First-principles data

Q: What does r2SCAN give for Pd12Mn3Zr (space group No. 123)?
A: The bulk modulus B is 166 GPa.

Task: estimate the r2SCAN result for V3LaO9 (space group No. 20).
Answer: net spin moment 0.0 μB/atom

Task: estimate the r2SCAN result for V3B2 (space group No. 127).
Answer: elongation of the equilibrium crystal shape 1, flatness of the equilibrium crystal shape 1.06, Wulff area ratio A_{hkl}/A_total for the dominant form 38 %, mean surface energy of the equilibrium morphology 3.73 J m-2, E_f of a 5 nm nanoparticle -0.512 eV/atom and degree of sphericity of the equilibrium crystal habit 0.96

Task: estimate the RPBE result for the chalcopyrite CuBSe2 (102) surface (space group No. 122) (remark: relaxed again to a volume 9% larger than its try's).
Answer: CO adsorption energy (RPBE) -0.64 eV

Q: What does r2SCAN give for Ga26WAs27 (space group No. 216)?
A: The bulk modulus B is 72 GPa.

Task: estimate the r2SCAN+rVV10, against HSE06's band edges result for the Cu_{i} defect in WSn3O6 (space group No. 15).
Answer: donor level below the CBM 0.31 eV, acceptor ionization energy 2.34 eV and depth of the defect's deepest level from the nearer band edge 0.47 eV

Q: What does r2SCAN+U give for Hf2AlFeCa3SiO12 (space group No. 122)?
A: The bulk modulus B is 136 GPa.

Task: estimate the r2SCAN result for Ga3Zn2Ca3 (space group No. 63).
Answer: V/N 22 A^3/atom

Task: estimate the HSE06 (on a learned potential's structures, which DFT didn't relax again where its forces were small, with any size correction from that potential's own relaxations, and in HSE06's lattice) result for Y3InN2 (space group P63/mmc).
Answer: HSE06 migration barrier of interstitial Cu along the lowest-energy path 0.762 eV

Q: What does r2SCAN give for the CrB-type calcium monosilicide (010) surface (remark: on (010), N next to Ca, H to Ca and Si)?
A: The r2SCAN E_act for NH3_ads dissociation is 0.80 eV, the r2SCAN NH3(g) dissociative chemisorption barrier is 0.11 eV, the r2SCAN energy of NH3 fragments coadsorbed on neighboring sites is -0.57 eV and the r2SCAN transition-state energy for NH3 dissociation is 0.106 eV.

Q: What does r2SCAN give for the CoHo6Te2 (031) surface (space group No. 38)?
A: The surface formation energy is 0.8 J m-2.

Q: What does r2SCAN+rVV10 give for RuGdCa2O6 (space group No. 12)?
A: The E_form is -2.7 eV/atom.

Q: What does r2SCAN give for AgCu4Nd (space group No. 216) (remark: 4f levels left out)?
A: The calculated band gap is 0.0 eV.

Task: estimate the r2SCAN+rVV10 result for the Pb5Te7 (110) surface (space group No. 12) (remark: perhaps lowered by a distortion).
Answer: surface formation energy 0.2 J m-2

Q: What does r2SCAN give for WTi2B2 (space group No. 127) (ISPIN = 1)?
A: The calculated band gap is 0.0 eV.

Q: What does r2SCAN give for Fe3Pd13 (space group P4/mmm) (elements: metals)?
A: The lowest E_f (antisite pair) is 0.00 eV.

Q: What does r2SCAN give for the 9R-barium ruthenate (10-11) surface?
A: The r²SCAN adsorption energy E_ads of molecularly adsorbed H2 is -0.62 eV.

Task: estimate the r2SCAN+U+rVV10 result for Cr2Cu5O10 (space group No. 2).
Answer: shear modulus G 36 GPa and Young's modulus E 93 GPa

Task: estimate the r2SCAN+rVV10 result for potassium hexabromohafnate (K2HfBr6) (space group No. 14).
Answer: calculated density 4.24 g/cm3, energy relative to the most stable decomposition products -64 meV atom⁻¹ and cohesive energy of the solid 3.76 eV/atom

Task: estimate the r2SCAN result for the (102) face of monocalcium aluminate (CaAl2O4) (space group No. 11).
Answer: surface formation energy 1.3 J m-2

Task: estimate the r2SCAN+rVV10 result for CrAu8Cs8I15Br8 (space group No. 1).
Answer: E_form -0.9 eV/atom

Task: estimate the r2SCAN result for Cu2AgSbSe4 (space group No. 121).
Answer: bulk modulus B 59 GPa

Task: estimate the r2SCAN result for CoMgO3 (space group No. 63).
Answer: bulk modulus B 203 GPa

Task: estimate the HSE06 result for NbTiSbO6 (space group No. 9).
Answer: V/N 12 A^3/atom